First-principles data

crystal; space group; case; method; remark; result; observed
TiGeO4; Cmmm; (010) surface, 12.9 Å thick film; PBEsol; -; calculated E_g 1.37 eV; -
MgO; Fm-3m; (001) surface, 12.6 Å film; HSE03; -; electron affinity 1.45 eV; MgO (Fm-3m): electron affinity 1 eV
AlCl3 (aluminium chloride); C2/m; neutral Li in an interstitial position, +2.4% biaxial strain in the (001) plane, 32-atom supercell; LDA; -; "calculated width of the largest electronic gap close to E_F 4.632 eV; calculated energy gap between occupied and unoccupied states 0.000 eV"; -
huanzalaite (magnesium tungstate); -; (010) surface, 17.3 Å thick film; PBEsol; -; electron affinity 3.68 eV; -
BiSbSeTe2; R3m; sheet, 2 layers; HSE06; -; calculated minimum vertical band gap 0.698 eV; -
InAlSrS4; Ama2; -; PBE; -; "hole effective mass m_h* harmonically averaged over directions 1.017 m₀; mixing energy relative to SrIn2S4 and SrAl2S4 in the Cccm structure 7.173 meV per atom"; -
TiWSe2Te2; P-6m2; -; r²SCAN; -; DOS near E_F (about ±0.4 eV) 0.411 states/eV per atom; -
In2PBr; Pmn21; sheet, 2 layers; PBEsol+D3; doubtful: the k-points may have missed a band edge, or a crossing of bands; calculated minimum vertical band gap 1.040 eV; -
TaTi3C4; C2/m; -; PBE; -; DOS near E_F (about ±0.4 eV) 0.228 states/eV per atom; -
NaAlSi; P4/nmm; under +0.75% of biaxial strain in the (001) plane; PBEsol; -; DOS near E_F (about ±0.4 eV) 0.152 states/eV per atom; -
HfNi; -; (001) film, about 10 Å thick; PW91; -; DOS near E_F (about ±0.2 eV) 0.806 states/eV per atom; -
TiN (titanium nitride); -; (110) surface, 10.3 Å thick film; MEAM (force field); -; surface energy 2.47 J m⁻²; -